transition-state theory on PBEsol gives one adsorbed antimony atom at a step with a triangular microfacet (B type) on the (111) surface of rhodium (remark: the same calculation in r2SCAN+rVV10 missed its lab check on barriers) a hopping rate per path for step descent at 25 °C of 2.3 s⁻¹, a hopping rate per path for step descent at 100 °C of 570 s⁻¹, a hopping rate per path for step descent at 250 °C of 310000 s⁻¹ and a hopping rate per path for step descent at 400 °C of 1e+07 s⁻¹.

transition-state theory on RPBE with r²SCAN+rVV10's prefactor gives a single Ag adatom at a B step (with a triangular microfacet) of Al(111) (remark: the same calculation in r2SCAN+rVV10 missed its lab check on barriers) a hopping rate per path for step descent at 25 °C of 1.8e+10 s⁻¹ and a hopping rate per path for step descent at 100 °C of 4.4e+10 s⁻¹.

transition-state theory on RPBE with r²SCAN+rVV10's prefactor gives a single Sn adatom at an A step (with a square microfacet) of Cu(111) (remark: the same calculation in r2SCAN+rVV10 missed its lab check on barriers) a hopping rate per path for step descent at 25 °C of 22000 s⁻¹, a hopping rate per path for step descent at 100 °C of 790000 s⁻¹, a hopping rate per path for step descent at 250 °C of 4.6e+07 s⁻¹ and a hopping rate per path for step descent at 400 °C of 4.4e+08 s⁻¹.

transition-state theory on PBEsol predicts that a single Pd adatom at a B step (with a triangular microfacet) of Pt(111) (remark: the same calculation in r2SCAN+rVV10 missed its lab check on barriers) has a hopping rate per path for step descent at 25 °C of 39 s⁻¹, a hopping rate per path for step descent at 100 °C of 5700 s⁻¹, a hopping rate per path for step descent at 250 °C of 1.7e+06 s⁻¹ and a hopping rate per path for step descent at 400 °C of 3.9e+07 s⁻¹.

transition-state theory on r²SCAN+rVV10 predicts that a single gold adatom at an A-type step, with its square microfacet, on Mg(0001) (remark: this method missed its lab check on barriers; the adatom is metastable, as it's lower once it enters or rearranges the surface) has a hopping rate per path for step descent at 25 °C of 5.1e+06 s⁻¹, a hopping rate per path for step descent at 100 °C of 6.5e+07 s⁻¹, a hopping rate per path for step descent at 250 °C of 1.2e+09 s⁻¹ and a hopping rate per path for step descent at 400 °C of 5.9e+09 s⁻¹.

transition-state theory on r²SCAN+rVV10 predicts that a single platinum adatom at an A-type step, with its square microfacet, on Ag(111) (remark: this method missed its lab check on barriers; the adatom is metastable, as it's lower once it enters or rearranges the surface) has a hopping rate per path for step descent at 25 °C of 9.2e-06 s⁻¹, a hopping rate per path for step descent at 100 °C of 0.027 s⁻¹, a hopping rate per path for step descent at 250 °C of 240 s⁻¹ and a hopping rate per path for step descent at 400 °C of 36000 s⁻¹.

transition-state theory on r²SCAN+rVV10 with PBEsol's prefactor predicts that a Ta monomer at a close-packed step on V(110) (remark: this method missed its lab check on barriers; the adatom is metastable, as it's lower once it enters or rearranges the surface) has a hopping rate per path for step descent at 25 °C of 2.9e-23 s⁻¹, a hopping rate per path for step descent at 100 °C of 2.7e-16 s⁻¹, a hopping rate per path for step descent at 250 °C of 2.5e-08 s⁻¹ and a hopping rate per path for step descent at 400 °C of 0.00063 s⁻¹.

transition-state theory on PBEsol with r²SCAN+rVV10's prefactor predicts that a single Ta adatom at a B step (with a triangular microfacet) of Os(0001) (remark: the same calculation in r2SCAN+rVV10 missed its lab check on barriers) has a hopping rate per path for step descent at 25 °C of 4.7e-08 s⁻¹, a hopping rate per path for step descent at 100 °C of 0.00043 s⁻¹, a hopping rate per path for step descent at 250 °C of 14 s⁻¹ and a hopping rate per path for step descent at 400 °C of 4400 s⁻¹.